Simulation summary

Formula & Space group & Case & Functional & Remark & Result \\
\hline
CuAl2O4 & I41/amd & C substituting for Al, 1 in 8 & PBEsol & - & energy of substitution 6.49 eV \\
Y2BiO2 & I4/mmm & S substituting for O, 1 in 10 & r2SCAN+D3(BJ)-ATM & - & density of states within about 0.4 eV of the Fermi energy 0.130 states/eV per atom \\
Mn3B2 & P4/mbm & (101) surface, 5.1 Å film & HSE06 & doubtful: it includes the strain energy of another functional's geometry & surface energy σ 2.34 J/m^2 \\
BaPt4Si4 & I4/m & (001) surface, 9.2 Å film & optB88-vdW & - & density of states within about 0.2 eV of the Fermi energy 0.366 states/eV per atom \\
WGa4 & Im-3m & neutral Ga vacancy, 40-atom cell & HSE06 & doubtful & net spin magnetic moment per cell 1 Bohr magnetons \\
Ti2Ru4PtAl3 & R3m & (11-20) surface, 6.4 Å film & PBEsol & - & workfunction 4.75 eV \\
Hf1 Te10 Ti4 & P-3m1, no. 164 & Se_Te (site 5 of 5), substituted fraction x = 1/30 & optPBE-vdW & doubtful: it includes the strain energy of another functional's geometry & energy of substitution -0.59 eV \\
TiTa2NbC4 & P4mm & (110) surface, 6.6 Å film & PBEsol & doubtful & density of states within about 0.2 eV of the Fermi energy 0.267 states/eV per atom \\
In1 N2 Zr3 & P63/mmc, no. 194 & P_N, substituted fraction x = 1/12 & r²SCAN & - & energy of substitution 2.11 eV \\
C6 Nb3 Si2 W1 & P3m1, no. 156 & V_C^{×} (site 5 of 6), 36-atom supercell, elemental reference states & SOGGA11 & doubtful: it includes the strain energy of another functional's geometry & ΔE_f 1.73 eV \\
Mo1 Re1 S8 Sn2 & P1, no. 1 & Sb_Sn (site 1 of 2), substituted fraction x = 1/6 & HISS & - & density of states within about 0.4 eV of the Fermi energy 0.177 states/eV per atom \\
Mg1 S2 Zn1 & Pnma, no. 62 & (001) facet, 13.7 Å thin film & r2SCAN+D3(BJ) & - & electron affinity χ 3.03 eV \\